{"formula": "Zr3SnO8", "sg": "P-43m", "xc": "r²SCAN", "lattice thermal conductivity along the most conductive direction at 300 K (BTE, r2SCAN) [W/(m K)]": 4.17}
{"formula": "Mg4Nb2O9", "sg": "P-3c1", "xc": "r²SCAN", "lattice thermal conductivity along the most conductive direction at 300 K (BTE, r2SCAN) [W/(m K)]": 7.77}
{"formula": "rhombohedral CaNiCo2O6", "sg": "R-3", "case": "temperature: 300", "xc": "r2SCAN+rVV10", "lattice thermal conductivity along the most conductive direction at 300 K (BTE, r2SCAN) [W/(m K)]": 47.39, "Tr(κ_L)/3 of the isotopically pure material at 300 K (BTE, r2SCAN functional) [W/(m K)]": 35.56, "τ_4ph⁻¹/τ_tot⁻¹ for heat-carrying modes (r2SCAN-BTE, T = 300 K) [%]": 4.3, "thermal-conductivity-weighted median phonon mean free path at 300 K from r2SCAN BTE calculations [nm]": 47.9, "r2SCAN-BTE κ_l ∥ a at 300 K [W/(m K)]": 47.39, "lattice thermal conductivity along the b axis at 300 K (BTE, r2SCAN) [W/(m K)]": 47.39}
{"formula": "spinel MnIn2O4", "case": "temperature: 300", "xc": "r²SCAN", "remark": "without scattering by spins", "lattice thermal conductivity along the most conductive direction at 300 K (BTE, r2SCAN) [W/(m K)]": 18.60, "Tr(κ_L)/3 of the isotopically pure material at 300 K (BTE, r2SCAN functional) [W/(m K)]": 18.64, "r2SCAN-BTE κ_l ∥ a at 300 K [W/(m K)]": 18.60, "lattice thermal conductivity along the b axis at 300 K (BTE, r2SCAN) [W/(m K)]": 18.60, "c-axis κ_lat at 300 K from first-principles Boltzmann transport (r²SCAN) [W/(m K)]": 18.60}
{"formula": "orthorhombic BeSc2Se4", "sg": "Pnma", "case": "temperature: 300", "xc": "r²SCAN", "lattice thermal conductivity along the most conductive direction at 300 K (BTE, r2SCAN) [W/(m K)]": 5.91, "Tr(κ_L)/3 of the isotopically pure material at 300 K (BTE, r2SCAN functional) [W/(m K)]": 5.21, "τ_4ph⁻¹/τ_tot⁻¹ for heat-carrying modes (r2SCAN-BTE, T = 300 K) [%]": 5.5, "thermal-conductivity-weighted median phonon mean free path at 300 K from r2SCAN BTE calculations [nm]": 65.5, "r2SCAN-BTE κ_l ∥ a at 300 K [W/(m K)]": 4.19, "lattice thermal conductivity along the b axis at 300 K (BTE, r2SCAN) [W/(m K)]": 5.14}
{"formula": "chalcopyrite BeSiN2", "case": "temperature: 300, grain: 20", "xc": "r²SCAN", "lattice thermal conductivity along the most conductive direction at 300 K (BTE, r2SCAN) [W/(m K)]": 205.05, "Tr(κ_L)/3 of the isotopically pure material at 300 K (BTE, r2SCAN functional) [W/(m K)]": 187.47, "τ_4ph⁻¹/τ_tot⁻¹ for heat-carrying modes (r2SCAN-BTE, T = 300 K) [%]": 2.0, "thermal-conductivity-weighted median phonon mean free path at 300 K from r2SCAN BTE calculations [nm]": 178.9, "r2SCAN-BTE κ_l ∥ a at 300 K [W/(m K)]": 166.58, "lattice thermal conductivity along the b axis at 300 K (BTE, r2SCAN) [W/(m K)]": 166.58}
{"formula": "monoclinic MgBe2Te3", "sg": "Cc", "xc": "r2SCAN+rVV10", "lattice thermal conductivity along the most conductive direction at 300 K (BTE, r2SCAN) [W/(m K)]": 16.03}
{"formula": "orthorhombic ZrSnO4", "sg": "Cmmm", "case": "temperature: 300", "xc": "r²SCAN", "lattice thermal conductivity along the most conductive direction at 300 K (BTE, r2SCAN) [W/(m K)]": 39.35, "Tr(κ_L)/3 of the isotopically pure material at 300 K (BTE, r2SCAN functional) [W/(m K)]": 30.32, "τ_4ph⁻¹/τ_tot⁻¹ for heat-carrying modes (r2SCAN-BTE, T = 300 K) [%]": 4.0, "thermal-conductivity-weighted median phonon mean free path at 300 K from r2SCAN BTE calculations [nm]": 63.7, "r2SCAN-BTE κ_l ∥ a at 300 K [W/(m K)]": 25.37, "lattice thermal conductivity along the b axis at 300 K (BTE, r2SCAN) [W/(m K)]": 23.68}
{"formula": "monoclinic Sc10O6Se9", "sg": "C2/m", "case": "temperature: 300", "xc": "r2SCAN+rVV10", "lattice thermal conductivity along the most conductive direction at 300 K (BTE, r2SCAN) [W/(m K)]": 4.77, "Tr(κ_L)/3 of the isotopically pure material at 300 K (BTE, r2SCAN functional) [W/(m K)]": 4.35, "τ_4ph⁻¹/τ_tot⁻¹ for heat-carrying modes (r2SCAN-BTE, T = 300 K) [%]": 4.1, "thermal-conductivity-weighted median phonon mean free path at 300 K from r2SCAN BTE calculations [nm]": 49.3, "r2SCAN-BTE κ_l ∥ a at 300 K [W/(m K)]": 4.43, "lattice thermal conductivity along the b axis at 300 K (BTE, r2SCAN) [W/(m K)]": 3.76}
{"formula": "tetragonal ZnBeTe2", "sg": "P-4m2", "xc": "r2SCAN+rVV10", "lattice thermal conductivity along the most conductive direction at 300 K (BTE, r2SCAN) [W/(m K)]": 22.65}
{"formula": "tetragonal AgGaSiTe4", "sg": "I-4", "case": "temperature: 300", "xc": "r2SCAN+rVV10", "lattice thermal conductivity along the most conductive direction at 300 K (BTE, r2SCAN) [W/(m K)]": 2.93, "Tr(κ_L)/3 of the isotopically pure material at 300 K (BTE, r2SCAN functional) [W/(m K)]": 2.54, "τ_4ph⁻¹/τ_tot⁻¹ for heat-carrying modes (r2SCAN-BTE, T = 300 K) [%]": 13.2, "thermal-conductivity-weighted median phonon mean free path at 300 K from r2SCAN BTE calculations [nm]": 68.2, "r2SCAN-BTE κ_l ∥ a at 300 K [W/(m K)]": 2.30, "lattice thermal conductivity along the b axis at 300 K (BTE, r2SCAN) [W/(m K)]": 2.30}
{"formula": "CuGaGe2P4", "sg": "I-4", "case": "temperature: 300", "xc": "r2SCAN+rVV10", "lattice thermal conductivity along the most conductive direction at 300 K (BTE, r2SCAN) [W/(m K)]": 54.80, "Tr(κ_L)/3 of the isotopically pure material at 300 K (BTE, r2SCAN functional) [W/(m K)]": 58.44, "τ_4ph⁻¹/τ_tot⁻¹ for heat-carrying modes (r2SCAN-BTE, T = 300 K) [%]": 10.3, "thermal-conductivity-weighted median phonon mean free path at 300 K from r2SCAN BTE calculations [nm]": 406.6, "r2SCAN-BTE κ_l ∥ a at 300 K [W/(m K)]": 54.80, "lattice thermal conductivity along the b axis at 300 K (BTE, r2SCAN) [W/(m K)]": 54.80}
{"formula": "hexagonal LaSbSiO6", "sg": "P6322", "case": "temperature: 300", "xc": "r²SCAN", "lattice thermal conductivity along the most conductive direction at 300 K (BTE, r2SCAN) [W/(m K)]": 11.51, "Tr(κ_L)/3 of the isotopically pure material at 300 K (BTE, r2SCAN functional) [W/(m K)]": 11.13, "τ_4ph⁻¹/τ_tot⁻¹ for heat-carrying modes (r2SCAN-BTE, T = 300 K) [%]": 2.6, "thermal-conductivity-weighted median phonon mean free path at 300 K from r2SCAN BTE calculations [nm]": 50.8, "r2SCAN-BTE κ_l ∥ a at 300 K [W/(m K)]": 11.51, "lattice thermal conductivity along the b axis at 300 K (BTE, r2SCAN) [W/(m K)]": 11.51}
{"formula": "rhombohedral ordered Hg0.5Cd0.5Te", "sg": "R3m", "xc": "r²SCAN", "lattice thermal conductivity along the most conductive direction at 300 K (BTE, r2SCAN) [W/(m K)]": 1.33}
{"formula": "tetragonal Ce2CdN2Se2", "sg": "P42/nmc", "xc": "r²SCAN", "lattice thermal conductivity along the most conductive direction at 300 K (BTE, r2SCAN) [W/(m K)]": 7.10}
{"formula": "NaIO3", "sg": "R3c", "case": "temperature: 300", "xc": "r²SCAN", "lattice thermal conductivity along the most conductive direction at 300 K (BTE, r2SCAN) [W/(m K)]": 1.21, "Tr(κ_L)/3 of the isotopically pure material at 300 K (BTE, r2SCAN functional) [W/(m K)]": 1.19, "τ_4ph⁻¹/τ_tot⁻¹ for heat-carrying modes (r2SCAN-BTE, T = 300 K) [%]": 16.0, "thermal-conductivity-weighted median phonon mean free path at 300 K from r2SCAN BTE calculations [nm]": 7.2, "r2SCAN-BTE κ_l ∥ a at 300 K [W/(m K)]": 1.18, "lattice thermal conductivity along the b axis at 300 K (BTE, r2SCAN) [W/(m K)]": 1.18}
{"formula": "TlGe2BO6", "sg": "I41/a", "case": "temperature: 300", "xc": "r²SCAN", "lattice thermal conductivity along the most conductive direction at 300 K (BTE, r2SCAN) [W/(m K)]": 1.10, "Tr(κ_L)/3 of the isotopically pure material at 300 K (BTE, r2SCAN functional) [W/(m K)]": 0.93, "τ_4ph⁻¹/τ_tot⁻¹ for heat-carrying modes (r2SCAN-BTE, T = 300 K) [%]": 26.3, "thermal-conductivity-weighted median phonon mean free path at 300 K from r2SCAN BTE calculations [nm]": 18.0, "r2SCAN-BTE κ_l ∥ a at 300 K [W/(m K)]": 0.85, "lattice thermal conductivity along the b axis at 300 K (BTE, r2SCAN) [W/(m K)]": 0.85}
{"formula": "orthorhombic IrPTe", "sg": "Pbca", "xc": "r²SCAN", "lattice thermal conductivity along the most conductive direction at 300 K (BTE, r2SCAN) [W/(m K)]": 29.72}
{"formula": "Zn2Pt2SnO8", "sg": "Pm", "xc": "r²SCAN", "lattice thermal conductivity along the most conductive direction at 300 K (BTE, r2SCAN) [W/(m K)]": 28.37}
{"formula": "rhombohedral MoO3", "sg": "R3", "case": "temperature: 300", "xc": "r²SCAN", "lattice thermal conductivity along the most conductive direction at 300 K (BTE, r2SCAN) [W/(m K)]": 4.06, "Tr(κ_L)/3 of the isotopically pure material at 300 K (BTE, r2SCAN functional) [W/(m K)]": 3.64, "τ_4ph⁻¹/τ_tot⁻¹ for heat-carrying modes (r2SCAN-BTE, T = 300 K) [%]": 8.0, "thermal-conductivity-weighted median phonon mean free path at 300 K from r2SCAN BTE calculations [nm]": 12.7, "r2SCAN-BTE κ_l ∥ a at 300 K [W/(m K)]": 3.41, "lattice thermal conductivity along the b axis at 300 K (BTE, r2SCAN) [W/(m K)]": 3.41}
{"formula": "GaAlSb2", "sg": "P-4m2", "case": "temperature: 300", "xc": "r2SCAN+rVV10", "lattice thermal conductivity along the most conductive direction at 300 K (BTE, r2SCAN) [W/(m K)]": 43.16, "Tr(κ_L)/3 of the isotopically pure material at 300 K (BTE, r2SCAN functional) [W/(m K)]": 42.62, "τ_4ph⁻¹/τ_tot⁻¹ for heat-carrying modes (r2SCAN-BTE, T = 300 K) [%]": 21.4, "thermal-conductivity-weighted median phonon mean free path at 300 K from r2SCAN BTE calculations [nm]": 1074.4, "r2SCAN-BTE κ_l ∥ a at 300 K [W/(m K)]": 43.16, "lattice thermal conductivity along the b axis at 300 K (BTE, r2SCAN) [W/(m K)]": 43.16}
{"formula": "orthorhombic HfWRe2N6", "sg": "Amm2", "case": "temperature: 300", "xc": "r²SCAN", "remark": "without scattering by electrons", "lattice thermal conductivity along the most conductive direction at 300 K (BTE, r2SCAN) [W/(m K)]": 60.31, "Tr(κ_L)/3 of the isotopically pure material at 300 K (BTE, r2SCAN functional) [W/(m K)]": 50.27, "r2SCAN-BTE κ_l ∥ a at 300 K [W/(m K)]": 23.34, "lattice thermal conductivity along the b axis at 300 K (BTE, r2SCAN) [W/(m K)]": 60.31, "c-axis κ_lat at 300 K from first-principles Boltzmann transport (r²SCAN) [W/(m K)]": 59.48}
{"formula": "orthorhombic ordered Ge0.875Si0.125O2", "sg": "Cmmm", "case": "temperature: 300", "xc": "r²SCAN", "lattice thermal conductivity along the most conductive direction at 300 K (BTE, r2SCAN) [W/(m K)]": 50.96, "Tr(κ_L)/3 of the isotopically pure material at 300 K (BTE, r2SCAN functional) [W/(m K)]": 35.41, "τ_4ph⁻¹/τ_tot⁻¹ for heat-carrying modes (r2SCAN-BTE, T = 300 K) [%]": 2.4, "thermal-conductivity-weighted median phonon mean free path at 300 K from r2SCAN BTE calculations [nm]": 87.0, "r2SCAN-BTE κ_l ∥ a at 300 K [W/(m K)]": 24.59, "lattice thermal conductivity along the b axis at 300 K (BTE, r2SCAN) [W/(m K)]": 26.09}
{"formula": "Cs3Bi2V3O12", "sg": "Cc", "case": "temperature: 300", "xc": "r²SCAN", "lattice thermal conductivity along the most conductive direction at 300 K (BTE, r2SCAN) [W/(m K)]": 0.83, "Tr(κ_L)/3 of the isotopically pure material at 300 K (BTE, r2SCAN functional) [W/(m K)]": 0.66, "τ_4ph⁻¹/τ_tot⁻¹ for heat-carrying modes (r2SCAN-BTE, T = 300 K) [%]": 20.4, "thermal-conductivity-weighted median phonon mean free path at 300 K from r2SCAN BTE calculations [nm]": 5.7, "r2SCAN-BTE κ_l ∥ a at 300 K [W/(m K)]": 0.55, "lattice thermal conductivity along the b axis at 300 K (BTE, r2SCAN) [W/(m K)]": 0.61}